DFT results

Experiment gives CdO (Fm-3m) a zone-centre LO phonon of 65.5 meV, or 528 cm⁻¹. When CdO in Fm-3m is calculated with PBE+D3 (remark: the same as without the splitting, since it is a metal in PBE+D3), the top Γ-point phonon frequency ν_max with the long-range dipole-dipole (LO-TO) correction is 249 cm-1.
When AlNb2C MAX phase is calculated with LDA (remark: the same as without the splitting, since it is a metal in LDA), the top Γ-point phonon frequency ν_max with the long-range dipole-dipole (LO-TO) correction is 663 cm-1.
When monoclinic CuO in C2/c is calculated with BLYP (remark: the same as without the splitting, since it is a metal in BLYP), the top Γ-point phonon frequency ν_max with the long-range dipole-dipole (LO-TO) correction is 503 cm-1.
When CuBr (F-43m) is measured, the zone-centre LO phonon is 169 cm⁻¹ (zinc blende, 190 K, Raman). When gamma-CuBr in F-43m, #216 is calculated with revPBE, the top Γ-point phonon frequency ν_max with the long-range dipole-dipole (LO-TO) correction is 134 cm-1 and the ω_LO(Γ) is 134 cm-1.
As measured, Ga2S3 (γ, F-43m) has a zone-centre LO phonon of 10.8 THz (298 K, infrared reflectivity). We ran r²SCAN on monoclinic Ga2S3 in Cc, #9 and found that its top Γ-point phonon frequency ν_max with the long-range dipole-dipole (LO-TO) correction is 431 cm-1.
When rock-salt CrN in Fm-3m is calculated with AM05 (remark: the same as without the splitting, since it is a metal in AM05), the top Γ-point phonon frequency ν_max with the long-range dipole-dipole (LO-TO) correction is 366 cm-1.
We ran r²SCAN+D3 on osbornite (TiN) (remark: the same as without the splitting, since it is a metal in r²SCAN+D3) and found that its top Γ-point phonon frequency ν_max with the long-range dipole-dipole (LO-TO) correction is 537 cm-1.
We ran rev-vdW-DF2 on T′-CuNd2O4 in I4/mmm, #139 (remark: the same as without the splitting, since it is a metal in rev-vdW-DF2) and found that its top Γ-point phonon frequency ν_max with the long-range dipole-dipole (LO-TO) correction is 505 cm-1.